First-principles data

TiTa₁₃C₇ in P3, #143 by r2SCAN meta-GGA → magnetic moment 0.0 μ_B/atom